Calculated properties

monoclinic HfO2 in P21/c, Y on Hf's site next to a vacancy of O, on the O site with 3 Hf neighbours at a mean 2.08 Å, net spin 0 μB at charge -1 and 1 μB at charge -2
functional: r²SCAN
remark: the pair isn't bound at some charges; one charge would lose its carrier to a band; this method missed its lab check
transition level above valence band (-1/-2): 4.72 eV
transition level below conduction band (-1/-2): -0.14 eV

beta-Si3N4 in No. 176, H–Ti complex (H_i–Ti_Si), net magnetization 0 μB (q = +1), 1 μB (q = 0), metastable geometry for q = 0
functional: HSE
transition level above valence band (+1/0): 2.78 eV
transition level below conduction band (+1/0): 2.99 eV

ordered Ga0.5Al0.5Sb in No. 115, K interstitial (K_i), chemically ordered alloy
functional: DD-RSH-CAM + a hydrogenic model with r2SCAN's band mass
remark: a lower state may be missing; spin-orbit coupling matters here, and is left out; this method missed its lab check
transition level above valence band (+1/0): 1.15 eV
transition level below conduction band (+1/0): 0.01 eV

anosovite-type Ta3N5, Ag dopant on a Ta site (Ag_Ta), 8f position, CN = 6 (N), average neighbour distance 2.09 Å
functional: DD-RSH-CAM
remark: less sure for a partly filled d or f shell; a charge may not be stable
transition level above valence band (+4/+2): 0.18 eV
transition level below conduction band (+4/+2): 2.13 eV